{"compound": "interstitial C in the Σ11 (113)[1-10] symmetric tilt GB of CaF2-structured CoSi2", "system": "1 solute atom per 0.94 nm²", "method": "DFT-r2SCAN", "remark": "not checked against measurements; it's nearly two separate defects in one place", "segregation energy from its most stable form, which pushes one Co off its site into an interstice, in bulk CoSi2 (negative if bound) (most stable site) [eV]": -0.83}